Simulation summary

We ran r2SCAN + Boltzmann transport (3- and 4-phonon and isotope scattering) on cubic BAs (remark: only informally compared with measurements) and found that its κ$_L$ at 200 K is 2630 W/(m K), its κ$_L$ at 300 K is 1450 W/(m K), its κ$_L$ at 400 K is 889 W/(m K) and its κ$_L$ at 600 K is 440 W/(m K). Experiment gives it a thermal conductivity of 1000 W/(m K) (zincblende, single crystal, grown by CVT with NH4I). We ran r2SCAN+rVV10//rev-vdW-DF2 on the reaction RuCp2(g) + 5 N2H4(g) → Ru(s) + 10 HCN(g) + 10 H2(g) (remark: this method missed its lab check, putting depositions too far uphill) and found that its electronic contribution to the reaction energy is 12.25 eV, its Gibbs free energy change at 200 °C for gaseous reactants and products each at 1 bar is -0.19 eV, its Gibbs free energy change at 300 °C for gaseous reactants and products each at 1 bar is -2.19 eV and its Gibbs free energy change at 400 °C for gaseous reactants and products each at 1 bar is -4.23 eV. We ran rev-vdW-DF2 with HSE06 band edges on a Sn$_{\mathrm{Ti}}$ center in rutile (TiO$_2$) (each chemical potential set to the energy per atom of the pure element) (remark: not checked against measurements) and found that its energy of defect formation with the Fermi level at the gap centre is 4.66 eV and its favored charge state for the Fermi level at the gap center is 0.00 e. We ran HSE06 on r2SCAN geometries on an O atom (bonded to 1 In and 2 Ga; to 1 In, 1 Ga and 1 Zn without the defect; 1.56 Å from the defect) at an O vacancy (charge 0; the missing O was bonded to 2 Ga and 1 Zn; nearest metals Ga at 2.1 Å, Ga at 2.4 Å, Zn at 2.6 Å, In at 3.6 Å and In at 3.6 Å) in InGaZnO$_4$ (amorphous, low density, 4.75 g/cm³) (remark: such values missed their lab check; a learned potential made the glass) and found that its NQCC C_Q for ¹⁷O is 5.93 MHz. We ran PBEsol ΔSCF on HSE06 geometries on a Zn atom (bonded to 3 O at 2.04 to 2.18 Å and 1 Ga at 2.41 Å; 3.4 Å from the defect's centre; 1.8 Å into the amorphous InGaZnO4 from the interface) at C on O's site with added H (charge +3; 0.3 Å into the amorphous InGaZnO4 from the interface) in a stack of a-Al$_2$O$_3$ on a-InGaZnO$_4$ (remark: atoms' shifts narrowly missed their lab check; one small model of the interface; includes a wider rearrangement of the stack; atoms move off their sites; a lower structure may be missing) and found that its defect-induced shift in the Zn 2p binding energy of the same atom is 0.36 eV, its initial-state contribution to the Zn 2p core-level shift relative to the same atom without the defect is 0.94 eV and its final-state contribution to the Zn 2p core-level shift relative to the same atom without the defect is -0.58 eV. When the Mn + Ir system (two neutral atoms in free space) (spin-polarized (unrestricted), lowest state found) is calculated with scalar-relativistic r2SCAN, the ⟨S**2⟩ at r = 0.7 Å is 6.03, the ⟨S**2⟩ at r = 0.8 Å is 6.03, the ⟨S**2⟩ at r = 0.9 Å is 6.04, the ⟨S**2⟩ at r = 1 Å is 6.05, the ⟨S**2⟩ at r = 1.1 Å is 6.06 and the ⟨S**2⟩ at r = 1.2 Å is 2.00. When an ordered monolayer of the aminosilane C6H17NSi (O-H* + R-SiMe2(NMe2) → O-SiMe2R* + HNMe2, R = ethyl) on OH/NH-terminated β-Si$_3$N$_4$(0001) (6.0 and 6.0 nm⁻², respectively) (2 × 10¹⁴ molecules/cm², 1 per cell) is calculated with r2SCAN+rVV10 on rev-vdW-DF2 geometries (remark: not checked against measurements), the grafting energy per molecule from the vapour onto the ungrafted surface (favourable when negative) is -1.04 eV. When Y+Nb co-substituted ZrO$_2$ with the tetragonal P42/nmc structure (cation-site fractions: 6.25% Y, 6.25% Nb) (in-plane cell vectors of the polar phase's (001) plane scaled by 0% biaxial strain, own orientation of lowest energy, one special quasi-random Zr$_{28}$Y$_2$Nb$_2$O$_{64}$ cell) is calculated with DFT-PBEsol (remark: the same calculation in r2SCAN+rVV10 missed its lab check), the mean static dielectric constant at fixed strain is 54.0, the static permittivity normal to the film at fixed strain, with its fourfold axis in the film's plane is 76.4, the smallest eigenvalue of the static ε$_r$ tensor at zero strain change is 20.5, the intermediate principal static dielectric constant (strain-clamped) is 64.3 and the largest principal static ε$_r$ at constant strain is 77.3. When H_i in a-In-Zn-O (In:Zn = 1:1) (q = -1, d(H–In) = 1.81 Å, d$_{min}$(H···O) = 2.62 Å) is calculated with DFT-r2SCAN (remark: a learned potential made the glass; this method's wavenumbers just missed their lab check), the frequency of the highest harmonic H mode is 1481 cm-1 and the Q$_B$(H) is -0.43 e. When one Ca atom on suspended graphene with a tetravacancy of one C and its three nearest neighbours, mono-H-terminated at all 6 rim atoms is calculated with r2SCAN+rVV10 (remark: not checked against measurements; leaving the opening costs more), the energy barrier for passing through the monolayer from the landing site is 0.50 eV. We ran optB88-vdW//rev-vdW-DF2 on Al$_3$Cu$_2$ in P$\bar{3}$m1, No. 164 (remark: not checked against measurements) and found that its ΔG$_f$(200 °C), harmonic approximation is -0.177 eV/atom, its ΔG$_f$(300 °C), harmonic approximation is -0.177 eV/atom and its ΔG$_f$(400 °C), harmonic approximation is -0.176 eV/atom. When the reaction O(surface) + F2(g) → 2 F(surface) + 1/2 O2(g) on rearranged form of fluorinated β-Ga2O3(010), with terminal F and bridging F, after replacing 0.7 O per nm² by 2 F each (1.37 nm² cell) is calculated with r2SCAN+rVV10 (remark: not checked against measurements), the cumulative average reaction energy up to this coverage, starting from zero is -4.00 eV.